Computed values

With r²SCAN, we obtain for rhombohedral Ti9Au2Si2C4N2 (R-3m, rhombohedral) an enthalpy of formation of -1.05 eV/atom.